First-principles data

| Formula | Symmetry | Method | Result |
|---|---|---|---|
| NaMn7O12 | Im-3 | r2SCAN+U | interband ε2 (3 eV) 3.5; interband ε2 (5 eV) 7.4 |
| BaCl8Tl2U | Pmmm | r2SCAN+rVV10 shifted to the HSE06 gap | refractive index at 589 nm (along a) 1.90; refractive index at 589 nm (along b) 1.93; refractive index at 589 nm (along c) 1.92 |
| Zr2Co3Si | P63/mmc | r²SCAN | mean Bader charge (Zr) 1.45 e; mean Bader charge (Co) -0.82 e; mean Bader charge (Si) -0.44 e |
| CoPtZnZr | F-43m | r²SCAN | volume 15 Å³ per atom |
| magnesium selenide | Pmmn | r2SCAN+rVV10 | electron density of states mass 0.24 m_e; effective density of conduction states at 300 K 2.9e+18 per cm³; distance to the next conduction band 0.61 eV; hole mass 1.5 m_e; hole density of states mass 2.9 m_e; effective density of valence states at 300 K 1.2e+20 per cm³ |
| AuGeS | Amm2 | r²SCAN | states at the Fermi level 0.36 per eV per atom |
| potassium vanadyl phosphate | Pna21 | r2SCAN+U shifted to the HSE06 gap | refractive index at long wavelengths 1.80; electronic permittivity 3.24; refractive index at 589 nm 1.85; birefringence at long wavelengths 0.081; birefringence at 589 nm 0.098; Abbe number 19 |
| lead(II) telluride | P63/mmc | r2SCAN+rVV10 | field gradient Vzz (Pb) -3.92 ×10²¹ V/m²; field gradient's asymmetry (Pb) 0.00; field gradient Vzz (Te) 6.85 ×10²¹ V/m²; field gradient's asymmetry (Te) 0.00 |
| AlCuHg2S4 | I-4 | r²SCAN | band centre from the valence band top (filled shells, S 3p) -3.54 eV |
| Br6CaCsPm | P-31c | r2SCAN+rVV10 | hole mass (in the ab plane) 5.8 m_e; hole mass (along c) 3.3 m_e |
| AuLaYZn | P4mm | r²SCAN | interband ε2 (0.5 eV) 75; interband ε2 (0.75 eV) 57; interband ε2 (1 eV) 42; interband ε2 (1.25 eV) 28; interband ε2 (1.5 eV) 19; interband ε2 (2 eV) 15 |
| Eu2NbO6Yb | P21/c | r²SCAN | volume 14 Å³ per atom |
| AgBa4O | Cmcm | r²SCAN | resistivity times mean free path along worst axis 57.4 ×10⁻¹⁶ Ω m²; spin polarisation of current -13 % |
| CoPt6Ti | P4/mmm | r²SCAN | field gradient Vzz (Ti) -0.85 ×10²¹ V/m²; field gradient's asymmetry (Ti) 0.00; quadrupole coupling size (Ti) 5.08 MHz; highest NQR line (Ti) 1.09 MHz; field gradient Vzz (Co) 0.91 ×10²¹ V/m²; field gradient's asymmetry (Co) 0.00 |
| C18H20N6O6 | P-1 | r2SCAN+rVV10 | mean Bader charge (C) 0.20 e; mean Bader charge (H) 0.18 e; mean Bader charge (O) -0.59 e; mean Bader charge (N) -0.60 e |
| Rb2HgBe2Br6 | P-1 | r2SCAN with spin–orbit coupling | valence spin splitting 0.00 meV; valence spin splitting coefficient α 0.00 eV Å; conduction spin splitting 0.00 meV; conduction spin splitting coefficient α 0.00 eV Å |